Formula & Symmetry & Case & Method & Remark & Result \\
\hline
CaF₂ & Fm-3m, No. 225 & defect pair of interstitial hydrogen and lanthanum replacing calcium (Hᵢ–La_Ca), ground-state configuration in each charge state & DFT-HSE06 & not checked against measurements & relaxation volume in charge state 0 12.9 Å3; lower bound over defect orientations of the formation energy change per unit tensile biaxial strain in the (001) plane, defect charge 0 -115 meV/%; biaxial strain coefficient of the defect formation energy ((001) plane, tensile positive), highest value over all orientations, charge state 0 -91 meV/%; dE_f/dε for uniaxial stress ∥ [110] (ε > 0 in tension, q = 0, min. over orientations) -30 meV/%; rate of change of the formation energy with uniaxial-stress tensile strain along [110], q = 0, highest value over orientations -24 meV/% \\
TaN & P-6m2 & Zn on Ta's site & RPBE on r2SCAN geometries & not checked against measurements & solution energy of Zn relative to bulk Zn and bulk Ta 3.83 eV \\
Ga₂O₃ (amorphous) & - & Ga atom (bonded to 4 O; to 5 O without the defect; 2.05 Å from the defect) at an O vacancy (charge +2; the missing O was bonded to 3 Ga; nearest metals Ga at 1.6 Å, Ga at 2.1 Å, Ga at 2.2 Å, Ga at 3.1 Å and Ga at 3.3 Å) & HSE06 on r2SCAN geometries & such values missed their lab check; a learned potential made the glass; includes a lasting rearrangement of the glass & gallium-71 quadrupolar coupling C_Q 33.9 MHz \\
Lu-doped polar orthorhombic Hf₀.₅Zr₀.₅O₂ (Pca2₁) with Lu on 6.25% of cation sites and charge-compensating vacancies on 1.56% of O sites & - & (111) film, +2% biaxial strain, Hf₁₅Zr₁₅Lu₂O₆₃ SQS cell, homogeneous polarization switching via the tetragonal phase & DFT (LDA) & the same calculation in r2SCAN+rVV10 missed its lab check; real films switch at far lower fields & intrinsic coercive field from the maximum slope of the switching path, forward 7.1 MV/cm; intrinsic Ec from the steepest slope of the path (backward) 7.8 MV/cm \\
amorphous In-Zn oxide (In:Zn = 1:1) & - & O atom (bonded to 1 In and 3 Zn; 3.13 Å from the defect) at an O vacancy with one H 2.3 Å away (charge -1; as H on metal; the missing O was bonded to 1 In and 3 Zn; the metals nearest to the vacant site are In at 1.9 Å, Zn at 2.0 Å, Zn at 2.2 Å, Zn at 2.2 Å and In at 3.0 Å) & HSE06 on r2SCAN geometries & such values missed their lab check; a learned potential made the glass; it may ionize in a larger cell; metals trap two of the electrons, and in HSE06 such forms are almost never as stable as charge +1 & ¹⁷O quadrupolar coupling constant C_Q -1.75 MHz \\
bare Ru(10-10) & - & etch step O2(g) → 2 O (each on 2 Ru) (O2 breaking its O-O bond), 0.92 nm² cell & RPBE//r2SCAN+rVV10 & not checked against measurements; its electronic state is in doubt; r2SCAN+rVV10's magnetism here may be an artefact & ΔE_ads before reaction (negative if bound) -2.18 eV; energy of reaction, separated reactants to product -4.90 eV \\
c-Si & - & defect pair of a sulfur substitutional and a gallium substitutional (S_Si–Ga_Si), charge 0, spin 1/2, about C3v symmetry, nucleus: Si with 4 Si at 2.36 to 2.37 Å, 5.88 Å from the atom with the most spin, mean of 6 alike & DFT-HSE06 & probably depends on the cell's size; the isotropic part lacks core polarization & Fermi-contact hyperfine coupling a for silicon-29 -19.0 MHz; ²⁹Si anisotropic hyperfine parameter b (with A∥ = a + 2b) -0.52 MHz \\
HfO2 & Pca21 & F on O's site next to F on O's site, charge -1, spin 1/2, on the O site with 3 Hf at a mean 2.10 Å and the O site with 4 Hf at a mean 2.18 Å, about C1 symmetry, nucleus: Hf with 6 O at 2.09 to 2.26 Å, 3.19 Å from the atom with the most spin & r2SCAN on HSE06 geometries & hardly checked against measurements for such a metal; this charge is never the stable one; the electron may be partly the host's own; the orbital term is left out, and may be large; the isotropic part lacks core polarization & A_iso(¹⁷⁷Hf) -35.0 MHz; ¹⁷⁷Hf dipolar HFC A_dip (A∥ = A_iso + 2A_dip) 5.78 MHz \\
(101) surface of α-cristobalite SiO₂ with 4.9 Q³ silanols/nm² & - & band of the twist of CH2 bonded to C and N (mixed with the wag of CH2 bonded to two C; the higher in wavenumber of 2 such; one mode per cell) at the reacting site after the step O-H* + SiMe3(NC4H8) → O-SiMe2(NC4H8)* + CH4, A_cell = 1.6 nm² & rev-vdW-DF2 & such values missed their lab check in r2SCAN+rVV10; the product may have lower forms & harmonic wavenumber 1284 cm-1 \\
zinc at a coherent Σ3 (111)[1-10] twin boundary in face-centered cubic iridium & - & number of solute atoms per unit GB area = 1.3 nm⁻² & DFT-r2SCAN & this method missed its lab check & impurity segregation energy at its preferred segregation site, relative to its preferred site in bulk iridium (negative if bound) -0.20 eV \\
amorphous In-Ga-Zn oxide (In:Ga:Zn = 2:1:2) & - & Ga atom (bonded to 4 O; 3.56 Å from the defect) at interstitial H (charge +1; as a hydroxyl; nearest metals Zn at 2.4 Å, In at 2.7 Å, In at 2.7 Å, In at 2.8 Å and Zn at 2.9 Å) & LAK on r2SCAN geometries & such values missed their lab check; a learned potential made the glass & gallium-71 quadrupolar coupling C_Q 12.6 MHz \\
t-Hf₀.₅Zr₀.₅O₂ (P42/nmc) doped with N and F at 3.12% and 3.12% of the anion positions, respectively & - & fully relaxed, single Hf₁₆Zr₁₆O₆₀N₂F₂ SQS & r2SCAN+rVV10 & this method missed its lab check; the tetragonal cell is distorted, and is tetragonal only on average & total energy difference with respect to the polar Pca2_1 polymorph 52.8 meV per formula unit \\
Cu₂O & Pn-3m, No. 224 & zinc replacing copper (Zn_Cu), spin-polarized, total moment 0 μB at charge state +1 and 1 μB at charge state 0 & DFT-r2SCAN & one vibration describes it poorly; such values missed their lab check & Huang–Rhys S of the final charge state +1 after a vertical transition at the geometry of charge state 0 19; effective vibrational energy ħΩ of the charge +1 state along the +1/0 configuration coordinate 6 meV; Huang–Rhys S of the final charge state 0 after a vertical transition at the geometry of charge state +1 10; effective vibrational energy ħΩ of the charge 0 state along the +1/0 configuration coordinate 10 meV; 0 K emission peak width (FWHM) for capture of a VBM hole by the 0 charge state 0.13 eV \\
amorphous TiSi2O6 & - & one Kr atom, at one cell's bottleneck, in a ring of 2 Ti, 4 Si and 6 O atoms, centred 1.86 Å from the nearest atom of the undisturbed glass, closest contact Kr to O 2.73 Å & r2SCAN+rVV10 & a learned potential made the glass & jump length across the barrier 6.5 angstrom; maximum host-atom displacement between the endpoints of the migration step 0.6 angstrom; activation energy for that single hop out of the shallower well (coarser computational settings) 1.00 eV; energy barrier for that single jump from its lower-energy side at coarser settings 2.25 eV \\
ZrSi₂ & Cmcm, No. 63 & vacancy-mediated migration of iron, substitutional on the Zr site, bound to V_Zr, lattice parameters c < a < b, chemical-potential bounds set by elemental phases or spontaneous vacancies, no competing compounds & DFT-r2SCAN & this method missed its lab check; may not be converged with the cell's size; diffusion in real samples may be far faster & Q with thermal equilibrium vacancies (Zr-rich limit) 6.20 eV; Q with thermal equilibrium vacancies (Si-rich limit) 4.62 eV \\
Si2CN4 & Aea2 & Nb on C's site & DD-RSH-CAM & a further charge may be stable; this method missed its lab check & highest thermodynamically stable charge state 2 e \\